GGA-PBEsol run on monoclinic intermetallic Pt4AuZn10 [C2/m, No. 12] finished: density of states within about 0.4 eV of the Fermi level = 0.316 states/eV per atom
MACE-MPA-0 (machine-learned potential) run on hexagonal titanium niobium germanide (TiNbGe) [P-62m, No. 189], neutral vacancy on the germanium sublattice (VGe) (9-fold site), 27-atom supercell, referenced to the pure elements finished: formation energy = 3.7 eV
GGA-PBEsol run on zircon-type LuVO4 [I41/amd], Sc substituting for Lu, 1 in 8 finished: substitution energy = 0.6 eV
vdW-DF3-opt1 run on monoclinic ordered In0.4Ga0.6P0.4Sb0.6 [Cm, No. 8], (010) facet, film thickness 8.5 Å finished: ionization potential = 5.0 eV
HSE run on AlB2-type CrB2 [P6/mmm, No. 191], phosphorus substituting for boron (PB), dopant: P, 12.5% finished: density of states within about 0.4 eV of the Fermi level = 0.228 states/eV per atom, spin polarisation near the Fermi level = 49.46 %, net spin moment of the cell = 10.59 μB, largest spin moment on one atom = 2.748 μB
PET-OMat-S+D3(BJ) (machine-learned potential) run on monoclinic hafnium titanium tin sulfide (HfTiSnS6) [Cm, No. 8], two-dimensional structure, 2-layer stack finished: cleavage energy = 0.4 J/m²
PBEsol+DMFT run on cubic manganese cobalt germanide (MnCo2Ge) [Fm-3m, No. 225], arsenic substituting for manganese (AsMn), substitution level 1/8 finished: largest lasting moment of a d shell in the paramagnet = 3.412 μB, largest instantaneous moment of a d shell = 3.588 μB
HSE run on hexagonal intermetallic HfPdNiAl [P-6m2, No. 187], (11-20) facet, film thickness 4.1 Å finished: work function = 4.3 eV
HISS run on AgCd2AlSe4 [I-42m], (100) surface, 6.0 Å film finished: ionization potential = 6.7 eV
GGA-PBEsol run on UWO4F4, sheet finished: ionization potential = 7.9 eV
GGA-PBEsol run on MgYAl4, (100) film, about 9 Å thick ({11-20} on the underlying hexagonal axes), with Zn for the outermost Mg finished: mean distance to the nearest neighbour = 2.769 Å, height between the outermost atoms = 6.811 Å, distance from a replaced site to the nearest atom of the rest of the film = 2.878 Å
SevenNet-0 (machine-learned potential) run on Ti2MnRh2CuGa2 [P-4m2], neutral Rh-on-Cu antisite, 32-atom cell, from the pure elements finished: formation energy = -1.2 eV